carbon substituting for oxygen together with added hydrogen near the amorphous Al2O3/amorphous InGaZn4O7 interface, 0.3 Å into the amorphous Al2O3 from interface 1 by HISS (remark: one site in one model; not checked against measurements) => Eb(H) at constant q = +1 (vs. free H atom, Eb > 0 means bound) 3.18 eV, Eb(H) at constant q = 0 (vs. free H atom, Eb > 0 means bound) 2.46 eV, Eb(H) at constant q = -1 (vs. free H atom, Eb > 0 means bound) 3.87 eV